Calculated properties

| Formula | Symmetry | System | Theory | Remark | Result |
|---|---|---|---|---|---|
| Li-Rh-In compound LiRh5In6 | Pmmn | - | r²SCAN+rVV10 | - | density 10.22 g/cm³; energy above competing phases 6 meV/atom; cohesive energy 4.37 eV/atom; states at Fermi level 0.35 per eV per atom |
| Mg-Ni-Ga compound Mg2Ni3Ga | R-3m | (02-21) surface plane, no spin | r²SCAN | - | work function 4.17 eV |
| LaLu(BO3)2(111) | Pmc21 | - | r²SCAN | - | surface energy 1.10 J/m² |
| calcium yttrium zirconium telluride (CaY2ZrTe6) | C2/m | - | r²SCAN+rVV10 | - | energy of formation -1.50 eV per atom |
| AgInOF2 | Pnma | - | r²SCAN+rVV10 | - | net moment 0.00 μB per atom |
| Zr4CoNi3Ge4 | P-43m | (110) surface | r²SCAN | - | surface energy 2.07 J/m² |
| La23GdCu7MnO48 | Cm | - | r²SCAN+U | the magnetic order is undecided | net moment 0.14 μB per atom |
| zinc hexathiohypodiphosphate | C2/m | - | r²SCAN+rVV10 | - | net moment 0.00 μB per atom |
| sodium lithium copper arsenide (NaLi4CuAs2) | R-3m | - | r²SCAN | - | energy of formation -0.63 eV per atom |
| Li5Ru4O12 | P2/m | - | r²SCAN | - | density 4.79 g/cm³; cohesive energy 4.73 eV/atom |
| VBO4(112) | I-4 | - | r²SCAN | - | surface energy 0.32 J/m² |
| SnB2O4 | Pbcn | - | r²SCAN | - | net moment 0.00 μB per atom |